Simulation summary

Within r2SCAN+rVV10, MnWO4 (P2/c) is found to have a mass per unit volume of 7.44 g/cm^3, a decomposition energy (negative if stable) of -101 meV per atom and an E_coh of 6.22 eV per atom. In the lab, it shows a density of 7.1 g/cm³ (huebnerite).
Within DFT-r2SCAN, CoFeY (Imma) is found to have a mass per unit volume of 7.00 g/cm^3, a decomposition energy (negative if stable) of 76 meV per atom, an E_coh of 4.57 eV per atom and an electronic density of states at the Fermi level N(EF) of 0.51 per eV per atom.
Within r2SCAN+rVV10, ZnAg2GeTe4 (I-4) is found to have a mass per unit volume of 5.99 g/cm^3, a decomposition energy (negative if stable) of -1 meV per atom and an E_coh of 2.94 eV per atom.
ScZr3O (Pm-3m) was studied in DFT-r2SCAN, where its mass per unit volume equals 5.90 g/cm^3, its decomposition energy (negative if stable) equals 147 meV per atom, its E_coh equals 5.94 eV per atom and its electronic density of states at the Fermi level N(EF) equals 1.02 per eV per atom.
Within r2SCAN+rVV10, Nb2ZrZnO8 (P2) is found to have a mass per unit volume of 5.64 g/cm^3, a decomposition energy (negative if stable) of 19 meV per atom and an E_coh of 6.62 eV per atom.
Within DFT-r2SCAN, InNiCe (P-62m) is found to have a mass per unit volume of 8.23 g/cm^3, a decomposition energy (negative if stable) of -4 meV per atom, an E_coh of 4.16 eV per atom and an electronic density of states at the Fermi level N(EF) of 1.23 per eV per atom.
FeSi-type OsSi (P213) was studied in DFT-r2SCAN, where its mass per unit volume equals 13.46 g/cm^3 and its E_coh equals 6.77 eV per atom. Experiment gives it a density of 13.71 g/cm³ (FeSi type).
MgLa3N (Pm-3m) was studied in DFT-r2SCAN, where its mass per unit volume equals 5.43 g/cm^3, its decomposition energy (negative if stable) equals -35 meV per atom, its E_coh equals 4.37 eV per atom and its electronic density of states at the Fermi level N(EF) equals 0.86 per eV per atom.
Within DFT-r2SCAN, CaO (Pm-3m) is found to have a mass per unit volume of 3.81 g/cm^3, a decomposition energy (negative if stable) of 477 meV per atom and an E_coh of 5.20 eV per atom. Measurements on CaO (Fm-3m) find a density of 3.32 g/cm³ (theoretical density) and a cohesive energy of 1062 kJ/mol (standard enthalpy of atomization).
FeCaSi2O6 (C2/c) was studied in r2SCAN+U, where its mass per unit volume equals 3.64 g/cm^3. In experiments on it, the density is 3.55 g/cm³ (hedenbergite (monoclinic pyroxene)).
Within r2SCAN+rVV10, HfSrSb2 (R-3m) is found to have a mass per unit volume of 7.14 g/cm^3, a decomposition energy (negative if stable) of -23 meV per atom, an E_coh of 4.48 eV per atom and an electronic density of states at the Fermi level N(EF) of 0.17 per eV per atom.
Within DFT-r2SCAN, Nb3N2 (R-3c) is found to have a mass per unit volume of 8.20 g/cm^3, a decomposition energy (negative if stable) of 34 meV per atom, an E_coh of 6.91 eV per atom and an electronic density of states at the Fermi level N(EF) of 0.51 per eV per atom.
Within DFT-r2SCAN, Ho2Hf2O7 (Fd-3m) is found to have a mass per unit volume of 9.40 g/cm^3 and a decomposition energy (negative if stable) of 48 meV per atom.
InRb (P4/nmm) was studied in r2SCAN+rVV10, where its mass per unit volume equals 3.67 g/cm^3, its decomposition energy (negative if stable) equals 174 meV per atom and its E_coh equals 1.78 eV per atom.
Within r2SCAN+rVV10, CuRb2Br5 (P4/mmm) is found to have a mass per unit volume of 4.07 g/cm^3, a decomposition energy (negative if stable) of 50 meV per atom and an E_coh of 2.78 eV per atom.
Within DFT-r2SCAN, ZrSc5N6 (C2/m) is found to have a mass per unit volume of 4.83 g/cm^3, a decomposition energy (negative if stable) of -8 meV per atom, an E_coh of 6.73 eV per atom and an electronic density of states at the Fermi level N(EF) of 0.13 per eV per atom.
Er2Be2SiO7 (P-421m) was studied in r2SCANh, where its mass per unit volume equals 6.68 g/cm^3 and its decomposition energy (negative if stable) equals -13 meV per atom.
Bi3AsTe3S3 (Cm) was studied in rev-vdW-DF2, where its mass per unit volume equals 6.73 g/cm^3 and its decomposition energy (negative if stable) equals 56 meV per atom.
Ga2Mo3O12 (gallium molybdate) (Pbcn) was studied in r2SCAN+U+rVV10, where its mass per unit volume equals 3.89 g/cm^3 and its decomposition energy (negative if stable) equals 29 meV per atom.
Nb4TiSr3O15 (Pc) was studied in DFT-r2SCAN, where its mass per unit volume equals 4.96 g/cm^3, its decomposition energy (negative if stable) equals 39 meV per atom and its E_coh equals 6.57 eV per atom.
YVO4 (yttrium orthovanadate) (I41/amd) was studied in DFT-r2SCAN, where its mass per unit volume equals 4.24 g/cm^3, its decomposition energy (negative if stable) equals -203 meV per atom and its E_coh equals 6.64 eV per atom. Experiment gives YVO4 (I41/amd) a density of 4.25 g/cm³ (zircon type, synthetic).
Within DFT-r2SCAN, rhombohedral trinickel disulfide is found to have a mass per unit volume of 6.07 g/cm^3, a decomposition energy (negative if stable) of -43 meV per atom, an E_coh of 4.41 eV per atom and an electronic density of states at the Fermi level N(EF) of 0.40 per eV per atom. Experimentally, it has a density of 5.87 g/cm³ and a cohesive energy of 4.3 eV per atom.
Na5Ca2 (R-3m) was studied in DFT-r2SCAN, where its mass per unit volume equals 1.15 g/cm^3, its decomposition energy (negative if stable) equals 21 meV per atom, its E_coh equals 1.34 eV per atom and its electronic density of states at the Fermi level N(EF) equals 0.59 per eV per atom.
Within r2SCAN+U, Cr2UO6 (P-31m) is found to have a mass per unit volume of 7.25 g/cm^3 and a decomposition energy (negative if stable) of -17 meV per atom. As measured, Cr2UO6 (phase not stated) has a density of 7.31 g/cm³ (calculated from X-ray cell, powder X-ray diffraction).
Within DFT-r2SCAN, K2AgAu (Amm2) is found to have a mass per unit volume of 4.73 g/cm^3, a decomposition energy (negative if stable) of 43 meV per atom, an E_coh of 2.14 eV per atom and an electronic density of states at the Fermi level N(EF) of 0.11 per eV per atom.
CuBa2GeSi2 (Imm2) was studied in r2SCAN+rVV10, where its mass per unit volume equals 5.10 g/cm^3, its decomposition energy (negative if stable) equals 48 meV per atom, its E_coh equals 4.21 eV per atom and its electronic density of states at the Fermi level N(EF) equals 0.51 per eV per atom.
PrVGe3 (P63/mmc) was studied in DFT-r2SCAN, where its mass per unit volume equals 7.00 g/cm^3, its decomposition energy (negative if stable) equals -9 meV per atom and its electronic density of states at the Fermi level N(EF) equals 0.14 per eV per atom.
MoUO5 (Pcca) was studied in r2SCAN+U, where its mass per unit volume equals 7.04 g/cm^3 and its decomposition energy (negative if stable) equals -16 meV per atom.
Within r2SCAN+U, V13MgO18 (P1) is found to have a mass per unit volume of 4.69 g/cm^3 and a decomposition energy (negative if stable) of 77 meV per atom.
Sc2SbTe (P63/mmc) was studied in r2SCAN+rVV10, where its mass per unit volume equals 5.57 g/cm^3, its decomposition energy (negative if stable) equals -15 meV per atom, its E_coh equals 4.69 eV per atom and its electronic density of states at the Fermi level N(EF) equals 0.61 per eV per atom.
Within DFT-r2SCAN, PdBa3NaO6 (R-3c) is found to have a mass per unit volume of 6.04 g/cm^3, a decomposition energy (negative if stable) of -20 meV per atom, an E_coh of 4.63 eV per atom and an electronic density of states at the Fermi level N(EF) of 0.60 per eV per atom.
SnZrSe4 (P-3m1) was studied in DFT-r2SCAN, where its mass per unit volume equals 5.33 g/cm^3 and its E_coh equals 4.18 eV per atom.